Computed values

[DFT (PBE)] HFeO2 [Cmcm, orthorhombic], initial space group C2/m: net magnetic moment μ = 1.08 μB per atom
[DFT (PBEsol)] ordered MnSe0.5Te0.5, sheet: net magnetic moment μ = 0.70 μB per atom